Computed values

Calculations on the gas-phase reaction Si(OCH3)3(CH2CH2CH3) + Si(OH)(NH2)3 → Si(NH2)3(OSi(OCH3)2(CH2CH2CH3)) + CH3OH (second reactant: a molecular model of a silanol on nitride; surface modeled: silicon nitride) with transition-state theory with Eckart tunneling on PW6B95-D3(BJ)//ωB97X-D3(BJ) (remark: not checked against measurements) yield a log10(k_∞/cm³ molecule⁻¹ s⁻¹) at 100 °C of -28.0, a log10(k_∞/cm³ molecule⁻¹ s⁻¹) at 200 °C of -25.8, a log10(k_∞/cm³ molecule⁻¹ s⁻¹) at 300 °C of -24.4 and a log10(k_∞/cm³ molecule⁻¹ s⁻¹) at 400 °C of -23.3.

Calculations on the reaction OH* + AcOH → OAc* + H2O (AcOH = acetic acid) on O-covered TiN(111) (1 ML O in the sites the next N layer would occupy), 1/3 of the O carrying H (slab cell with a surface area of 0.93 nm²) with rev-vdW-DF2//r2SCAN+rVV10 (remark: r2SCAN+rVV10 missed its lab check on barriers; a lower path may exist; the saddle may be that of another motion) yield an activation energy from the adsorbed state of 2.56 eV and a transition-state energy referenced to the reactants at infinite separation of 1.68 eV.